cubic Sr2RuBiO6 (strontium ruthenium bismuth oxide) (Fm-3m, No. 225) by PET-OMat-S (machine-learned potential) (remark: not the ground state) -> lowest q = 0 optical phonon frequency ν_opt (minus sign if imaginary) -183.8 cm-1
NiAs-type MnSe (P63/mmc), +1% uniaxial strain along [1-100] by GGA-PBE -> average strain perpendicular to the loading direction -0.267 %
tetragonal ordered TiPtGe0.5Si0.5 (P-4m2, No. 115), (001)-plane biaxial strain: -0.75% by GGA-PBEsol -> elastic strain energy 1.240 meV per atom, mean in-plane stress σ_∥ (positive = tensile) -1.540 GPa
rhombohedral Al3Ni2 intermetallic (R-3m, No. 166) by GGA-PBE -> lattice parameter a 2.774 Å, unit-cell parameter c 30.95 Å, crystal density 4.789 g/cm3, mean distance to the closest neighbouring atom 2.500 Å, minimum first-shell coordination distance d_min of Al 2.432 Å, distance from Al to its farthest first-shell neighbor 2.840 Å [observed: Al3Ni2 (P-3m1): density 4.787 g/cm³ (X-ray)]